{"compound": "FeKTeO6", "space_group": "P312, trigonal", "method": "r²SCAN+rVV10", "mass density [g/cc]": 4.10, "E_hull (compound itself excluded from the hull) [meV/atom]": -8, "cohesive energy [eV per atom]": 4.21}
{"compound": "K2ZrP2O8", "space_group": "P-3, trigonal", "method": "DFT (r2SCAN)", "mass density [g/cc]": 2.85, "E_hull (compound itself excluded from the hull) [meV/atom]": -22, "cohesive energy [eV per atom]": 5.66}
{"compound": "Cr2Cs3I9", "space_group": "R3m, rhombohedral", "method": "DFT-PBE", "mass density [g/cc]": 4.37, "E_hull (compound itself excluded from the hull) [meV/atom]": 11, "cohesive energy [eV per atom]": 2.51}
{"compound": "LaAu2GeSi", "space_group": "I4mm", "method": "DFT (r2SCAN)", "mass density [g/cc]": 10.39, "E_hull (compound itself excluded from the hull) [meV/atom]": -7, "cohesive energy [eV per atom]": 4.54, "D(E_F) [per eV per atom]": 0.27}
{"compound": "SnBeNa2S4", "space_group": "I-4, tetragonal", "method": "DFT (r2SCAN)", "mass density [g/cc]": 2.79, "E_hull (compound itself excluded from the hull) [meV/atom]": 41, "cohesive energy [eV per atom]": 3.67}
{"compound": "TaK3Te4", "space_group": "I-43m, cubic", "method": "DFT-PBE", "mass density [g/cc]": 4.14, "E_hull (compound itself excluded from the hull) [meV/atom]": -42, "cohesive energy [eV per atom]": 3.33}
{"compound": "rock-salt ScP", "method": "DFT (r2SCAN)", "mass density [g/cc]": 3.35, "cohesive energy [eV per atom]": 5.40, "D(E_F) [per eV per atom]": 0.10, "measured": "density = 3.28 g/cm³ (X-ray), cohesive energy = 1062 kJ/mol (heats of formation)"}
{"compound": "RbSnF3", "space_group": "P21/m", "method": "rev-vdW-DF2", "mass density [g/cc]": 3.96, "E_hull (compound itself excluded from the hull) [meV/atom]": 10}
{"compound": "Li9Mg3Ge4", "space_group": "Pmm2", "method": "DFT-PBE", "mass density [g/cc]": 2.43, "cohesive energy [eV per atom]": 2.44, "D(E_F) [per eV per atom]": 0.23}
{"compound": "Lu2LiNS2", "space_group": "P-3m1, trigonal", "method": "DFT (r2SCAN)", "mass density [g/cc]": 7.17, "cohesive energy [eV per atom]": 5.47}
{"compound": "Sr4CrOsTc2O12", "space_group": "Cm", "method": "DFT (r2SCAN)", "mass density [g/cc]": 6.41}
{"compound": "Bi2PbSr4Ba", "space_group": "I-4m2, tetragonal", "method": "DFT (r2SCAN)", "mass density [g/cc]": 4.69, "E_hull (compound itself excluded from the hull) [meV/atom]": 104, "cohesive energy [eV per atom]": 2.95}
{"compound": "SnSiO3", "space_group": "R3m, rhombohedral", "method": "DFT-PBE", "mass density [g/cc]": 6.19, "cohesive energy [eV per atom]": 5.11}
{"compound": "Re2Hf", "space_group": "Fd-3m, cubic", "method": "DFT (r2SCAN)", "mass density [g/cc]": 17.83, "cohesive energy [eV per atom]": 7.54, "D(E_F) [per eV per atom]": 0.945}
{"compound": "Tl2GeB2O6", "space_group": "R-3, rhombohedral", "method": "r²SCAN+rVV10", "mass density [g/cc]": 6.50, "E_hull (compound itself excluded from the hull) [meV/atom]": 18, "cohesive energy [eV per atom]": 5.44}
{"compound": "NiCoSi", "space_group": "P63/mmc, hexagonal", "method": "DFT (r2SCAN)", "mass density [g/cc]": 7.60, "cohesive energy [eV per atom]": 5.02, "D(E_F) [per eV per atom]": 0.593}
{"compound": "HfCoF6", "space_group": "R-3m, rhombohedral", "method": "r²SCAN+U", "mass density [g/cc]": 4.46}
{"compound": "KRuO4", "space_group": "I41/a", "method": "DFT (r2SCAN)", "mass density [g/cc]": 3.37, "measured": "density = 3.32 g/cm³"}
{"compound": "Y2LuH4", "space_group": "R-3m, rhombohedral", "method": "DFT (r2SCAN)", "mass density [g/cc]": 5.85, "E_hull (compound itself excluded from the hull) [meV/atom]": 27, "cohesive energy [eV per atom]": 3.79, "D(E_F) [per eV per atom]": 0.36}
{"compound": "AgFeSe2", "space_group": "Pmc21", "method": "DFT (r2SCAN)", "mass density [g/cc]": 5.56, "cohesive energy [eV per atom]": 3.46}
{"compound": "BaSbSe2F", "space_group": "P-1, triclinic", "method": "r²SCAN+rVV10", "mass density [g/cc]": 5.35, "cohesive energy [eV per atom]": 4.20}
{"compound": "Pd2As", "space_group": "P-62m, hexagonal", "method": "r²SCAN+rVV10", "mass density [g/cc]": 10.33, "E_hull (compound itself excluded from the hull) [meV/atom]": 14, "cohesive energy [eV per atom]": 4.36, "D(E_F) [per eV per atom]": 0.54, "measured": "density = 10.33 g/cm³ (β, Fe2P type (C22), directly measured density)"}
{"compound": "In2Ag3Na", "space_group": "P6mm, hexagonal", "method": "DFT (r2SCAN)", "mass density [g/cc]": 7.16, "E_hull (compound itself excluded from the hull) [meV/atom]": 11, "cohesive energy [eV per atom]": 2.53, "D(E_F) [per eV per atom]": 0.25}
{"compound": "CoRuP", "space_group": "P4/nmm", "method": "r²SCAN+rVV10", "mass density [g/cc]": 9.00, "E_hull (compound itself excluded from the hull) [meV/atom]": 38, "cohesive energy [eV per atom]": 5.55, "D(E_F) [per eV per atom]": 0.30}
{"compound": "AgRb3C4", "space_group": "R-3m, rhombohedral", "method": "DFT (r2SCAN)", "mass density [g/cc]": 3.06, "E_hull (compound itself excluded from the hull) [meV/atom]": 296, "cohesive energy [eV per atom]": 4.18}
{"compound": "Sc2GdGe2", "space_group": "I4/mmm, tetragonal", "method": "DFT (r2SCAN)", "mass density [g/cc]": 5.86, "cohesive energy [eV per atom]": 4.73, "D(E_F) [per eV per atom]": 0.55}
{"compound": "Zr2CeSi2C", "space_group": "P4/mmm, tetragonal", "method": "DFT-PBE", "mass density [g/cc]": 5.61, "E_hull (compound itself excluded from the hull) [meV/atom]": 156, "cohesive energy [eV per atom]": 6.29, "D(E_F) [per eV per atom]": 1.06}
{"compound": "MnSe", "space_group": "Pa-3, cubic", "method": "DFT (r2SCAN)", "mass density [g/cc]": 4.87, "E_hull (compound itself excluded from the hull) [meV/atom]": 87, "cohesive energy [eV per atom]": 3.73, "measured": "MnSe (cubic, Fm-3m): density = 5.45 g/cm³ (298 K); MnSe (α, Fm-3m): cohesive energy = 697.9 kJ/mol (0 K, mass spectrometry)"}
{"compound": "Co3NaSe6", "space_group": "Cm, monoclinic", "method": "DFT (r2SCAN)", "mass density [g/cc]": 5.08, "E_hull (compound itself excluded from the hull) [meV/atom]": 31, "cohesive energy [eV per atom]": 3.49, "D(E_F) [per eV per atom]": 0.48}
{"compound": "AlNiNb", "space_group": "F-43m, cubic", "method": "DFT (r2SCAN)", "mass density [g/cc]": 6.25, "cohesive energy [eV per atom]": 5.30}
{"compound": "Cr4Na3O8", "space_group": "C2/m, monoclinic", "method": "DFT (r2SCAN)", "mass density [g/cc]": 4.18, "E_hull (compound itself excluded from the hull) [meV/atom]": 15, "cohesive energy [eV per atom]": 4.93, "D(E_F) [per eV per atom]": 0.26}
{"compound": "PuNa2F8", "space_group": "I4/mmm, tetragonal", "method": "DFT (r2SCAN)", "mass density [g/cc]": 4.68, "E_hull (compound itself excluded from the hull) [meV/atom]": 47, "cohesive energy [eV per atom]": 4.11}